First-principles data

bare Mo(110), band of the twist of CH2 bonded to C and three Mo (mixed with the rock of CH3 bonded to C; antisymmetric deformation of CH3 bonded to C; one mode per cell) at the reacting site before the step Et* + H* → C2H6 (earlier: C2H6 dissociates at a bond to H), 1.1 nm² cell / GGA-PBEsol (remark: not checked against measurements) / infrared band strength per cell for out-of-plane polarisation 0.2 km/mol